{"compound": "a-InGaZnO4 at a low density of 4.75 g/cm³", "system": "O atom (neighbours Zn at 1.89 Å (which has 3 O), Ga at 1.92 Å (4 O), Ga at 2.13 Å (5 O), In at 2.22 Å (5 O); 1.81 Å from the defect) at an O vacancy (charge +2; the missing O was bonded to 1 In, 1 Ga and 2 Zn; nearest metals Zn at 2.0 Å, Ga at 2.1 Å, Zn at 2.1 Å, In at 2.9 Å and Zn at 3.1 Å)", "method": "r2SCAN with half a core hole", "remark": "such values missed their lab check; a learned potential made the glass", "defect-induced shift of the same atom's O K-edge onset [eV]": 0.82, "O K-edge absorption centroid shift relative to the same atom without the defect [eV]": 0.35}